Simulation summary

gas-phase dissociative electron attachment e⁻ + OPh → Ph + O⁻, parent molecule: phenoxyl radical / B2GP-PLYP-D3(BJ)//ωB97X-D3(BJ) (remark: not checked against measurements; spin-contaminated) / thermochemical threshold at 0 K 3.83 eV
zinc-blende SiGe (#216), Vac_{Ge}-Vac_{Si}, an ordered alloy, charge -1, spin 1/2, about C1 symmetry, nucleus: Si with 3 Ge at 2.47 to 2.61 Å and 2 Si at 2.78 to 2.82 Å, 4.41 Å from the atom with the most spin / HSE06 hybrid DFT (remark: the ground state is unsure; sensitive to the k-mesh; rough, as it's sensitive to the k-mesh; the isotropic part lacks core polarization) / weakest principal silicon-29 hyperfine coupling -41.8 MHz / middle principal silicon-29 HFC value by magnitude -47.3 MHz / silicon-29 hyperfine interaction along the principal axis of strongest coupling -50.3 MHz
amorphous phase of In-Ga-Zn-O with 1:1:4 cation stoichiometry, O atom (neighbours Ga at 1.85 Å (which has 4 O), Ga at 1.85 Å (3 O), Zn at 1.98 Å (5 O); 3.0 Å from the defect) at an O vacancy (charge +1; the missing O was bonded to 1 Ga and 2 Zn; nearest metals Ga at 1.8 Å, Zn at 2.0 Å, Zn at 2.3 Å, Zn at 3.1 Å and Zn at 3.1 Å) / LAK on r²SCAN geometries (remark: not checked against measurements; a learned potential made the glass; this form is never the stable one in HSE06) / ¹⁷O isotropic hyperfine coupling constant -48.4 MHz / principal ¹⁷O hyperfine coupling constant of smallest magnitude -39.1 MHz / oxygen-17 principal hyperfine parameter A of intermediate magnitude -39.2 MHz / ¹⁷O hyperfine tensor eigenvalue of greatest magnitude -66.7 MHz
HfO2:Bi (Pca2₁, 12.5% cation-site substitution, 3.12% of O sites vacant for charge balance), fully relaxed, single Hf28Bi4O62 SQS / HSE06 hybrid DFT (remark: not checked against measurements) / a-axis length 5.342 Å / lattice constant b 5.088 Å / lattice constant c 5.121 Å
the reaction Ru(CH2CHCHCH2)(PhEt)* + O* → Ru(CH2CHCHCH2)* + cyclo[C(CH2CH3)CH(O)CHCHCHCH]* on Ru(10-11), PhEt: ethylbenzene / harmonic transition-state theory on r²SCAN+rVV10//rev-vdW-DF2 (remark: the same calculation in rev-vdW-DF2 missed its lab check on barriers; a lower path, on which other bonds change too, may exist; further bonds break past the saddle) / base-10 logarithm of the per-site forward rate constant in s⁻¹ at 200 °C and unit coverages -28.4 / base-10 logarithm of the per-site forward rate constant in s⁻¹ at 300 °C and unit coverages -20.9 / base-10 logarithm of the per-site forward rate constant in s⁻¹ at 400 °C and unit coverages -15.6 / log10(k_rev/s⁻¹) at 300 °C, per site at unit coverages -12.1
silicon (Si) (#227), lattice Si atom given an initial recoil energy, PKA coordinated by 4 Si, 144-atom supercell, 0 K, recoil direction [0.03 -1 0.37], 43° from the direction to a bonded neighbor, impact parameter 1.2 Å with the Si atom 4.3 Å ahead / r²SCAN molecular dynamics / maximum excursion d_max of the primary knock-on atom (PKA) following a recoil of 17.2 eV 4.69 Å
O vacancy plus 2 extra F atoms near the interface between (001)-oriented bixbyite In2O3 and an amorphous Al2O3 overlayer, 7.3 Å deep in bixbyite-phase In2O3, relative to interface 1 / HISS (remark: one site in one model; not checked against measurements) / −ΔE for the capture of 2 free F atoms, with q = 0 before and after capture 9.76 eV / binding energy (positive if bound) relative to 2 free F atoms (Fermi level at the VBM of bixbyite In2O3) 3.03 eV / binding energy (positive if bound) relative to 2 free F atoms (Fermi level at mid-gap of bixbyite In2O3) 6.58 eV / binding energy (positive if bound) relative to 2 free F atoms (Fermi level at the CBM of bixbyite In2O3) 9.76 eV
gaseous Al(OH2), name: aquaaluminium / ωB97M-V//ωB97X-D3(BJ) (remark: not checked against measurements) / vertical detachment energy (VDE) of the structurally rearranged anion 1.36 eV
(0001)-oriented alpha-quartz SiO2 substrate with 9.7 geminal surface hydroxyls per nm², ordered monolayer of the aminosilane C6H17NSi (O-H* + R-SiMe2(NMe2) → O-SiMe2R* + HNMe2, R = ethyl), 2-molecule cell, 2.44 molecules/nm² / r²SCAN+rVV10 on rev-vdW-DF2 geometries (remark: this kind of calculation missed its lab check; such changes were mostly too negative) / work function change upon coating (vacuum level shift, no band bending) -1.01 eV
nickel monoaluminide (NiAl) (#221), unsupported 0.81-nm-thick nanosheet with (110) faces, made, thickness of 4 atomic planes / RPBE on rescaled r²SCAN geometries / N(EF) 0.540 states/(eV atom)
Ce in place of Hf at the 180° domain wall on (100) in polar orthorhombic (Pca21) Hf0.5Zr0.5O2, with the tetragonal pattern reversed and the polar layers in register, cations ordered in planes that alternate along c, charge 0, defect at (0, 0, 0) of the non-polar parent's cell, one defect per 51 Å² of wall, wall moving with oxygen crossing the cation plane / PBEsol on r²SCAN+rVV10 geometries (remark: not checked against measurements) / domain-wall propagation barrier in the absence of the defect, at equal wall area 0.116 eV
Si–O bond cleavage in the silicon cluster model SiH2(SiH3)-OH by HF in aqueous solution, 3 extra explicit H2O, [etchant] = 1 M, associative pathway / ωB97M-V/C-PCM//B3LYP-D4 (remark: this method missed its lab check; the change with temperature is unreliable) / common logarithm of the transition-state theory (TST) rate per bond per second in 1 molar etchant at 80 °C 1.8
C at the asymmetric 33.6° grain boundary (-2 -13 5)/(-3 -3 2) (Σ33) in bcc Mo, lowest arrangement found, 2.86 solute atoms per nm² / r²SCAN + Landauer transport (remark: this method missed its lab check on pure metals' clean boundaries; a lower structure may exist) / solute-induced increase in specific grain boundary resistance 0.175 fΩ m² / area-specific resistance 1.01 fΩ m² / R̄ (incident from (-2 -13 5) grain) 55.5 % / R̄ (incident from (-3 -3 2) grain) 54.9 % / area-normalized Landauer conductance 0.5444 ×10¹⁵ S/m²
a-InGaZnO4 cooled at a rate of 270 × 10¹² K/s, O atom (bonded to 2 Ga and 1 Zn at 1.84 to 2.02 Å), pristine, quenched model 5 / r2SCAN meta-GGA (remark: such values missed their lab check; a learned potential made the glass) / ¹⁷O quadrupole coupling constant (C_Q) 2.97 MHz / ηQ 0.71
gas-phase reaction Rh(C2H4)2(acac) → Rh(C2H4)2 + acac, acac: acetylacetonate / ωB97M(2)//PBE0-D3(BJ) (remark: not checked against measurements) / reaction enthalpy at 298 K 390.9 kJ mol⁻¹
HNMe2 adsorbed on fluorinated monoclinic HfO2(001), with 7.6 bridging F per nm², molecularly adsorbed at 0.95 per nm² / RPBE-D3//r²SCAN+rVV10 (remark: not checked against measurements; one of several forms of this termination; the surface is metastable, as it has a lower form) / ΔE_ads (negative means binding) -1.52 eV